DFT results

When a-Ga–Te (11 at.% Ga and 89 at.% Te) is calculated with r2SCAN+rVV10, the energy of formation ΔEf is 0.004 eV per atom.

We ran r2SCAN+rVV10 on a-Sb–Te (18 at.% Sb and 82 at.% Te) and found that its energy of formation ΔEf is 0.064 eV per atom.

We ran r2SCAN+rVV10 on amorphous Ge7Se69Te24 and found that its energy of formation ΔEf is 0.022 eV per atom.

When a-Ge–Te–Se (7 at.% Ge, 55 at.% Te and 38 at.% Se) is calculated with r2SCAN+rVV10, the energy of formation ΔEf is 0.045 eV per atom.